At the hybrid DFT (HSE06) level, Y on Al's site next to interstitial N in wurtzite AlN (space group P63mc) (charge +1, spin 1, about C1 symmetry, nucleus: N with 4 Al at 1.84 to 1.91 Å, 2.89 Å from the atom with the most spin) shows a smallest-magnitude principal value of the ¹⁴N hyperfine tensor of 1.74 MHz, a ¹⁴N HFC principal value Aii (second largest in magnitude) of 1.76 MHz, a principal ¹⁴N hyperfine coupling constant of largest magnitude of 4.32 MHz and a core-polarization contribution to the ¹⁴N isotropic hyperfine coupling constant of -0.69 MHz.